Computed values

[HSEsol] PdNi2Ga (space group P4/mmm), -0.8% biaxial strain in the (110) plane: density of states within about 0.2 eV of the Fermi level = 0.228 states/eV per atom, spin polarisation near the Fermi level = -11.08 %, largest spin moment on one atom = 0.682 μB, energy relative to the unstrained cell = -2.391 meV/atom, mean in-plane stress, positive in tension = -2.198 GPa
[MACE-MPA-0 (machine-learned potential)] Ba₄PC (space group P2/m, #10): shear modulus (Hill average) = 5.62 GPa, Young's modulus (Hill average) = 14.72 GPa, Poisson's ratio (Hill average) = 0.310, longitudinal speed of sound in a polycrystal = 2.376 km/s, transverse speed of sound in a polycrystal = 1.246 km/s, elastic Debye temperature = 116.4 K
[DFT-LDA] Mg3Sc3Zn2Al (space group P-62m): volume = 18.8 Å³ per atom
[HSE12s] ZrCuIn (space group P63mc), on the lattice of ZrAuIn: lowest optical phonon at the zone centre (negative if imaginary) = 86.74 cm⁻¹
[DFT (PBEsol)] Nb₂SiP (space group P4mm, #99): bulk modulus = 163 GPa
[r2SCAN meta-GGA] ordered CdS₀.₂₅Te₀.₇₅ (space group Cm, #8): formation energy = -0.61 eV per atom
[r2SCAN meta-GGA] δ-Pd₂Al₃, at p = 4.5 GPa (remark: without LO-TO splitting): highest zone-center phonon frequency = 357 cm⁻¹
[LDA (VWN)] rock-salt strontium oxide: hole mass (harmonic mean over directions) = 0.812 m_e
[r2SCAN meta-GGA] LuHCl (space group R-3m, #166): density of states within about 0.2 eV of the Fermi level = 0.137 states/eV per atom
[DFT-LDA] gray arsenic (space group R-3m, #166), uniaxial strain ε = -2% along [11-20]: density of states within about 0.2 eV of the Fermi level = 0.069 states/eV per atom, energy relative to the unstrained cell = 3.031 meV/atom, uniaxial stress, positive in tension = -2.171 GPa
[r²SCAN-L] Ni₂PdSe₄ (space group Cmmm, #65) (remark: doubtful: it includes the strain energy of another functional's geometry): formation energy = -0.20 eV per atom
[TASK] LiSrSb (space group P-6m2, #187): calculated band gap = 1.42 eV
[PET-OMat-S (machine-learned potential)] NbRhCo₂Ni₂ (space group Imm2, #44): shear modulus (Hill average) = 97.81 GPa, Young's modulus (Hill average) = 253.3 GPa, highest zone-centre vibration of the computed cell = 390.3 cm⁻¹, energy of mixing from NbRhNi4 and NbRhCo4 in the F-43m structure = 18.39 meV/atom, Poisson's ratio (Hill average) = 0.295, longitudinal speed of sound in a polycrystal = 5.905 km/s
[HSE06 hybrid DFT] ordered InAs₀.₂Sb₀.₈ (space group I-4m2, #119): calculated band gap = 0.18 eV
[DFT (PBEsol)] Ca₂MnNi₂ (space group C2/m, #12): bulk modulus = 64 GPa
[DFT-LDA] CaNiRuGe₂ (space group I-4m2, #119): density of states within about 0.2 eV of the Fermi level = 0.376 states/eV per atom
[rVV10] ZnPb₃O₄ (space group Pmm2, #25): lowest optical phonon at the zone centre (negative if imaginary) = 49.65 cm⁻¹
[GW (G₀W₀@PBEsol)] CdHgZn₂Te₄ (space group I-4, #82): calculated band gap = 1.19 eV
[r2SCAN meta-GGA] chalcopyrite silver indium sulfide (space group I-42d, #122), -4.5% (001) biaxial strain: lattice constant a = 5.627 Å, lattice constant c = 12.09 Å, density = 4.977 g/cm³, mean distance to the nearest neighbour = 2.486 Å, shortest distance from S to its first shell of neighbours = 2.473 Å, longest distance from S to its first shell of neighbours = 2.524 Å [experimental value: unstrained AgInS2 (chalcopyrite, I-42d): a = 5.82, c = 11.17 Å (298 K), density 5 g/cm³ (X-ray)]
[DFT (PBEsol)] SrAl2PtPb (space group I4mm): lowest optical phonon at the zone centre (negative if imaginary) = 59.09 cm⁻¹
[vdW-DF3-opt1] BaSrGe₄Sb₄ (space group P2/m, #10) (remark: doubtful: differences from other cells or methods may come from unequal k-meshes, smearings or other settings; without LO-TO splitting): highest zone-center phonon frequency = 175 cm⁻¹
[r2SCAN meta-GGA] Sr₂PdPtAs₂ (space group Pc, #7): lowest optical phonon at the zone centre (negative if imaginary) = 64.38 cm⁻¹
[MACE-MPA-0 (machine-learned potential)] NiAs-type IrSn (space group P6₃/mmc, #194), +0.5% (11-20) biaxial strain: energy relative to the unstrained cell = 0.643 meV/atom, mean in-plane stress, positive in tension = 1.024 GPa
[PET-MAD-S 1.6 (machine-learned potential)] Ca₂RuZn₃ (space group R-3m, #166): elastic constant C44 = 42.42 GPa, Poisson's ratio (Hill average) = 0.332, longitudinal speed of sound in a polycrystal = 4.421 km/s, transverse speed of sound in a polycrystal = 2.219 km/s, elastic Debye temperature = 280.5 K